Relaxed structures from a DFT study of TiAl (P4/mmm); L10 structure, in uniaxial strain normal to (100)

They can include metastable forms, forms that only their symmetry keeps from distorting, and reference structures, such as a clean host or a free molecule. Many lattices were held, and may come from another functional.

The crystal (TiAl), relaxed in r2SCAN with its uniaxial tensile strain held at 1.2% and no other strain:
{"group": "Cmmm", "cell": {"a": 3.975, "b": 4.023, "c": 4.062}, "sites": [["Al", "2c", 0, 0.5, 0.5], ["Ti", "2a", 0, 0, 0]]}

The crystal (TiAl), relaxed in r2SCAN with its uniaxial tensile strain held at 3% and no other strain:
{"group": "Cmmm", "cell": {"a": 3.975, "b": 4.095, "c": 4.062}, "sites": [["Al", "2c", 0, 0.5, 0.5], ["Ti", "2a", 0, 0, 0]]}

The crystal (TiAl), relaxed in r2SCAN with its uniaxial tensile strain held at 6% and no other strain:
{"group": "Cmmm", "cell": {"a": 3.975, "b": 4.214, "c": 4.062}, "sites": [["Al", "2c", 0, 0.5, 0.5], ["Ti", "2a", 0, 0, 0]]}

The crystal (TiAl), relaxed in r2SCAN with its uniaxial tensile strain held at 9% and no other strain:
{"group": "Cmmm", "cell": {"a": 3.975, "b": 4.333, "c": 4.062}, "sites": [["Al", "2c", 0, 0.5, 0.5], ["Ti", "2a", 0, 0, 0]]}

The crystal (TiAl), relaxed in r2SCAN with its uniaxial tensile strain held at 12% and no other strain:
{"group": "Cmmm", "cell": {"a": 3.975, "b": 4.452, "c": 4.062}, "sites": [["Al", "2c", 0, 0.5, 0.5], ["Ti", "2a", 0, 0, 0]]}

The crystal (TiAl), relaxed in r2SCAN with its uniaxial tensile strain held at 15% and no other strain:
{"group": "Cmmm", "cell": {"a": 3.975, "b": 4.572, "c": 4.062}, "sites": [["Al", "2c", 0, 0.5, 0.5], ["Ti", "2a", 0, 0, 0]]}

The crystal (TiAl), relaxed in r2SCAN with its uniaxial tensile strain held at 18% and no other strain:
{"group": "Cmmm", "cell": {"a": 3.975, "b": 4.691, "c": 4.062}, "sites": [["Al", "2c", 0, 0.5, 0.5], ["Ti", "2a", 0, 0, 0]]}

The crystal (TiAl), relaxed in r2SCAN with its uniaxial tensile strain held at 21% and no other strain:
{"group": "Cmmm", "cell": {"a": 3.975, "b": 4.81, "c": 4.062}, "sites": [["Al", "2c", 0, 0.5, 0.5], ["Ti", "2a", 0, 0, 0]]}

The crystal (TiAl), relaxed in r2SCAN with its uniaxial tensile strain held at 24% and no other strain:
{"group": "Cmmm", "cell": {"a": 3.975, "b": 4.929, "c": 4.062}, "sites": [["Al", "2c", 0, 0.5, 0.5], ["Ti", "2a", 0, 0, 0]]}

The crystal (TiAl), relaxed in r2SCAN with its uniaxial tensile strain held at 27% and no other strain:
{"group": "Cmmm", "cell": {"a": 3.975, "b": 5.049, "c": 4.062}, "sites": [["Al", "2c", 0, 0.5, 0.5], ["Ti", "2a", 0, 0, 0]]}

The crystal (TiAl), relaxed in r2SCAN with its uniaxial tensile strain held at 30% and no other strain:
{"group": "Cmmm", "cell": {"a": 3.975, "b": 5.168, "c": 4.062}, "sites": [["Al", "2c", 0, 0.5, 0.5], ["Ti", "2a", 0, 0, 0]]}

The crystal (TiAl), relaxed in r2SCAN with its uniaxial tensile strain held at 33% and no other strain:
{"group": "Cmmm", "cell": {"a": 3.975, "b": 5.287, "c": 4.062}, "sites": [["Al", "2c", 0, 0.5, 0.5], ["Ti", "2a", 0, 0, 0]]}

The crystal (TiAl), relaxed in PBEsol with its uniaxial tensile strain held at 1.2% and no other strain:
{"group": "Cmmm", "cell": {"a": 3.955, "b": 4.002, "c": 4.04}, "sites": [["Al", "2c", 0, 0.5, 0.5], ["Ti", "2a", 0, 0, 0]]}

The crystal (TiAl), relaxed in PBEsol with its uniaxial tensile strain held at 3% and no other strain:
{"group": "Cmmm", "cell": {"a": 3.955, "b": 4.073, "c": 4.04}, "sites": [["Al", "2c", 0, 0.5, 0.5], ["Ti", "2a", 0, 0, 0]]}

The crystal (TiAl), relaxed in PBEsol with its uniaxial tensile strain held at 6% and no other strain:
{"group": "Cmmm", "cell": {"a": 3.955, "b": 4.192, "c": 4.04}, "sites": [["Al", "2c", 0, 0.5, 0.5], ["Ti", "2a", 0, 0, 0]]}

The crystal (TiAl), relaxed in PBEsol with its uniaxial tensile strain held at 9% and no other strain:
{"group": "Cmmm", "cell": {"a": 3.955, "b": 4.311, "c": 4.04}, "sites": [["Al", "2c", 0, 0.5, 0.5], ["Ti", "2a", 0, 0, 0]]}

The crystal (TiAl), relaxed in PBEsol with its uniaxial tensile strain held at 12% and no other strain:
{"group": "Cmmm", "cell": {"a": 3.955, "b": 4.429, "c": 4.04}, "sites": [["Al", "2c", 0, 0.5, 0.5], ["Ti", "2a", 0, 0, 0]]}

The crystal (TiAl), relaxed in PBEsol with its uniaxial tensile strain held at 15% and no other strain:
{"group": "Cmmm", "cell": {"a": 3.955, "b": 4.548, "c": 4.04}, "sites": [["Al", "2c", 0, 0.5, 0.5], ["Ti", "2a", 0, 0, 0]]}

The crystal (TiAl), relaxed in PBEsol with its uniaxial tensile strain held at 18% and no other strain:
{"group": "Cmmm", "cell": {"a": 3.955, "b": 4.667, "c": 4.04}, "sites": [["Al", "2c", 0, 0.5, 0.5], ["Ti", "2a", 0, 0, 0]]}

The crystal (TiAl), relaxed in PBEsol with its uniaxial tensile strain held at 21% and no other strain:
{"group": "Cmmm", "cell": {"a": 3.955, "b": 4.785, "c": 4.04}, "sites": [["Al", "2c", 0, 0.5, 0.5], ["Ti", "2a", 0, 0, 0]]}

The crystal (TiAl), relaxed in PBEsol with its uniaxial tensile strain held at 24% and no other strain:
{"group": "Cmmm", "cell": {"a": 3.955, "b": 4.904, "c": 4.04}, "sites": [["Al", "2c", 0, 0.5, 0.5], ["Ti", "2a", 0, 0, 0]]}

The crystal (TiAl), relaxed in PBEsol with its uniaxial tensile strain held at 27% and no other strain:
{"group": "Cmmm", "cell": {"a": 3.955, "b": 5.023, "c": 4.04}, "sites": [["Al", "2c", 0, 0.5, 0.5], ["Ti", "2a", 0, 0, 0]]}

The crystal (TiAl), relaxed in PBEsol with its uniaxial tensile strain held at 30% and no other strain:
{"group": "Cmmm", "cell": {"a": 3.955, "b": 5.141, "c": 4.04}, "sites": [["Al", "2c", 0, 0.5, 0.5], ["Ti", "2a", 0, 0, 0]]}

The crystal (TiAl), relaxed in PBEsol with its uniaxial tensile strain held at 33% and no other strain:
{"group": "Cmmm", "cell": {"a": 3.955, "b": 5.26, "c": 4.04}, "sites": [["Al", "2c", 0, 0.5, 0.5], ["Ti", "2a", 0, 0, 0]]}

The crystal (TiAl), relaxed in PBEsol with its uniaxial tensile strain held at 36% and no other strain:
{"group": "Cmmm", "cell": {"a": 3.955, "b": 5.378, "c": 4.04}, "sites": [["Al", "2c", 0, 0.5, 0.5], ["Ti", "2a", 0, 0, 0]]}

The crystal (TiAl), relaxed in RPBE with its uniaxial tensile strain held at 1.2% and no other strain:
{"group": "Cmmm", "cell": {"a": 4.024, "b": 4.072, "c": 4.104}, "sites": [["Al", "2c", 0, 0.5, 0.5], ["Ti", "2a", 0, 0, 0]]}

The crystal (TiAl), relaxed in RPBE with its uniaxial tensile strain held at 3% and no other strain:
{"group": "Cmmm", "cell": {"a": 4.024, "b": 4.144, "c": 4.104}, "sites": [["Al", "2c", 0, 0.5, 0.5], ["Ti", "2a", 0, 0, 0]]}

The crystal (TiAl), relaxed in RPBE with its uniaxial tensile strain held at 6% and no other strain:
{"group": "Cmmm", "cell": {"a": 4.024, "b": 4.265, "c": 4.104}, "sites": [["Al", "2c", 0, 0.5, 0.5], ["Ti", "2a", 0, 0, 0]]}

The crystal (TiAl), relaxed in RPBE with its uniaxial tensile strain held at 9% and no other strain:
{"group": "Cmmm", "cell": {"a": 4.024, "b": 4.386, "c": 4.104}, "sites": [["Al", "2c", 0, 0.5, 0.5], ["Ti", "2a", 0, 0, 0]]}

The crystal (TiAl), relaxed in RPBE with its uniaxial tensile strain held at 12% and no other strain:
{"group": "Cmmm", "cell": {"a": 4.024, "b": 4.507, "c": 4.104}, "sites": [["Al", "2c", 0, 0.5, 0.5], ["Ti", "2a", 0, 0, 0]]}

The crystal (TiAl), relaxed in RPBE with its uniaxial tensile strain held at 15% and no other strain:
{"group": "Cmmm", "cell": {"a": 4.024, "b": 4.627, "c": 4.104}, "sites": [["Al", "2c", 0, 0.5, 0.5], ["Ti", "2a", 0, 0, 0]]}

The crystal (TiAl), relaxed in RPBE with its uniaxial tensile strain held at 18% and no other strain:
{"group": "Cmmm", "cell": {"a": 4.024, "b": 4.748, "c": 4.104}, "sites": [["Al", "2c", 0, 0.5, 0.5], ["Ti", "2a", 0, 0, 0]]}

The crystal (TiAl), relaxed in RPBE with its uniaxial tensile strain held at 21% and no other strain:
{"group": "Cmmm", "cell": {"a": 4.024, "b": 4.869, "c": 4.104}, "sites": [["Al", "2c", 0, 0.5, 0.5], ["Ti", "2a", 0, 0, 0]]}

The crystal (TiAl), relaxed in RPBE with its uniaxial tensile strain held at 24% and no other strain:
{"group": "Cmmm", "cell": {"a": 4.024, "b": 4.989, "c": 4.104}, "sites": [["Al", "2c", 0, 0.5, 0.5], ["Ti", "2a", 0, 0, 0]]}

The crystal (TiAl), relaxed in RPBE with its uniaxial tensile strain held at 27% and no other strain:
{"group": "Cmmm", "cell": {"a": 4.024, "b": 5.11, "c": 4.104}, "sites": [["Al", "2c", 0, 0.5, 0.5], ["Ti", "2a", 0, 0, 0]]}

The crystal (TiAl), relaxed in RPBE with its uniaxial tensile strain held at 30% and no other strain:
{"group": "Cmmm", "cell": {"a": 4.024, "b": 5.231, "c": 4.104}, "sites": [["Al", "2c", 0, 0.5, 0.5], ["Ti", "2a", 0, 0, 0]]}

The crystal (TiAl), relaxed in RPBE with its uniaxial tensile strain held at 33% and no other strain:
{"group": "Cmmm", "cell": {"a": 4.024, "b": 5.352, "c": 4.104}, "sites": [["Al", "2c", 0, 0.5, 0.5], ["Ti", "2a", 0, 0, 0]]}
